Calculated properties

With TASK, we obtain for V_O with added H near the a-ZrO2/a-Al2O3 interface (within non-crystalline Al2O3, 0.1 Å from interface no. 1) (remark: one site in one model; the passivant doesn't stay bonded at the defect; includes a wider rearrangement of the stack; its depth differs with its charge; the same calculation in HSE06 missed its lab check) a transition level above valence band of amorphous ZrO2 (+3/+1) of 2.69 eV.